Calculations on free carriers (electrons) in B-Ta2O5 with r²SCAN + SOC yield an absolute Seebeck coefficient S(T = 900 K) at doping level N = 1e+18 cm⁻³ of -831 μV/K, an absolute Seebeck coefficient S(T = 900 K) at doping level N = 1e+19 cm⁻³ of -632 μV/K, an absolute Seebeck coefficient S(T = 900 K) at doping level N = 1e+20 cm⁻³ of -434 μV/K and an absolute Seebeck coefficient S(T = 900 K) at doping level N = 1e+21 cm⁻³ of -235 μV/K.

With r²SCAN + SOC, we obtain for holes in orthorhombic AuNa2KO2 (space group Pnnm) (remark: The holes are so heavy that they may hop rather than move in bands, which the calculation assumes) an absolute Seebeck coefficient S(T = 900 K) at doping level N = 1e+18 cm⁻³ of 852 μV/K, an absolute Seebeck coefficient S(T = 900 K) at doping level N = 1e+19 cm⁻³ of 654 μV/K, an absolute Seebeck coefficient S(T = 900 K) at doping level N = 1e+20 cm⁻³ of 455 μV/K and an absolute Seebeck coefficient S(T = 900 K) at doping level N = 1e+21 cm⁻³ of 255 μV/K.

With r²SCAN + SOC, we obtain for free carriers (electrons) in tetragonal Mg4TeSe2S (space group P-4m2) an absolute Seebeck coefficient S(T = 600 K) at doping level N = 1e+18 cm⁻³ of -402 μV/K, an absolute Seebeck coefficient S(T = 600 K) at doping level N = 1e+19 cm⁻³ of -213 μV/K and an absolute Seebeck coefficient S(T = 600 K) at doping level N = 1e+20 cm⁻³ of -79 μV/K.

With r²SCAN + SOC, we obtain for electrons in Ba3Al2P4 (space group Pnma) a (S²σ/τ)_max at T = 300 K of 10 ×10¹⁰ W/(m K² s), a (S²σ/τ)_max at T = 600 K of 20 ×10¹⁰ W/(m K² s) and a (S²σ/τ)_max at T = 900 K of 24 ×10¹⁰ W/(m K² s).

With r2SCAN, we obtain for monoclinic SrP2O6 (space group P2_1/c) a Raman shift of the strongest line of 695 1/cm, an area percentage of the strongest Raman peak of 24, a differential Raman cross section per unit volume of the strongest line of 37 ×10⁻⁹ per cm per sr, a total Raman efficiency S_tot of 160 ×10⁻⁹ per cm per sr and an average electronic dielectric constant of 2.45.

With r2SCAN, we obtain for YCu3(OH)6Cl3 (space group P-3m1) a vibrational free energy at 50 K of 135 meV/atom, a vibrational free energy at 100 K of 133 meV/atom, a vibrational free energy at 200 K of 124 meV/atom, a vibrational free energy at 298 K of 107 meV/atom, a vibrational free energy at 600 K of 27 meV/atom and a vibrational free energy at 1000 K of -128 meV/atom.

Calculations on hexagonal CuSrSb (space group P6_3/mmc) with r²SCAN + SOC (remark: The undoped crystal's own electrons and holes change the coefficient by 10 μV/K or more up to 10¹⁹ per cm³ at 300 K, up to 10¹⁹ at 600 K and up to 10²⁰ at 900 K, and the second set's often at heavier doping and lower temperature too. Those values hang on the overlap, and on giving electrons and holes the same relaxation time. r2SCAN can close a real gap. HSE06 gives these bands a gap of 0.23 eV) yield a σ/τ (undoped, 300 K) of 3.0 ×10¹⁸ per Ω m s, a σ/τ (undoped, 600 K) of 6.2 ×10¹⁸ per Ω m s and a σ/τ (undoped, 900 K) of 11 ×10¹⁸ per Ω m s.

Calculations on CdCl2-type NiI2 (calculated at 600 K) with r²SCAN+U+rVV10 yield a median phonon MFP for thermal transport of 9.2 nm, a thermal-conductivity-weighted median phonon group velocity of 1.7 km s⁻¹ and a median lifetime of the phonons responsible for heat conduction of 5.1 ps.

Calculations on tetragonal LaOCl (space group P4/nmm) with r2SCAN yield an rms displacement of La along c at 298 K of 0.080 angstrom, a root-mean-square displacement of lanthanum perpendicular to the c axis at 298 K of 0.072 angstrom, an rms displacement of O along c at 298 K of 0.094 angstrom, a root-mean-square displacement of oxygen perpendicular to the c axis at 298 K of 0.079 angstrom, an rms displacement of Cl along c at 298 K of 0.100 angstrom and a root-mean-square displacement of chlorine perpendicular to the c axis at 298 K of 0.113 angstrom.

With r²SCAN + SOC, we obtain for monoclinic MgBi2S4 (space group C2/m) an intrinsic electron or hole concentration at 900 K of 3.8e+16 cm⁻³.

Calculations on orthorhombic VYO3 (space group Imma) with r²SCAN+U and HSE06 (remark: has imaginary modes) yield an ion-clamped dielectric constant of 4.77, a refractive index (RI) of 2.18, a birefringence Δn of 0.143, a normal-incidence reflectance below the band gap of 0.138, a clamped-ion polarisability of 7.55 Å³ per formula unit and a highest longitudinal-optic (LO) polar mode frequency of 778 1/cm.

Calculations on Ba2IrO6 (space group P63mc) with r2SCAN yield a ΔH_f of -1.77 eV per atom.

With r²SCAN + SOC, we obtain for holes in rhombohedral CdCN2 (space group R-3m) an absolute Seebeck coefficient S(T = 600 K) at doping level N = 1e+18 cm⁻³ of 781 μV/K, an absolute Seebeck coefficient S(T = 600 K) at doping level N = 1e+19 cm⁻³ of 582 μV/K, an absolute Seebeck coefficient S(T = 600 K) at doping level N = 1e+20 cm⁻³ of 384 μV/K and an absolute Seebeck coefficient S(T = 600 K) at doping level N = 1e+21 cm⁻³ of 188 μV/K.

With r²SCAN+U and HSE06, we obtain for NiCr2GeO6 (space group R3) (remark: signs depend on the cell's orientation) a d11 of -0.4 pC/N, a d14 of 0.6 pC/N, a d15 of -2.7 pC/N, a d22 of -0.9 pC/N, a d31 of -0.6 pC/N and a d33 of -0.1 pC/N.

With r²SCAN+rVV10, we obtain for tetragonal PaCl4 (space group I4_1/amd) a dν/dP of the highest-wavenumber mode of 7.1 cm-1/GPa, a mode gamma of the highest-energy phonon of 0.81, a minimum of −∂ln ω_i/∂ln V over modes with ω_i ≥ 50 cm-1 of 0.59 and an elastic bulk modulus of 37 GPa.

With r2SCAN, we obtain for hexagonal PbRbIO6 (space group P6_322) (calculated at 600 K) a phonon frequency at 50% of cumulative κ_lat (grain size 100 nm) of 45 1/cm and a phonon frequency at 90% of cumulative κ_lat (grain size 100 nm) of 170 1/cm.